Calculations on Al5InSc2 (Amm2, No. 38) with DFT (r2SCAN) yield a wavelength (dip in reflectance) of 520 nm and a reflectance (dip in reflectance) of 58 %.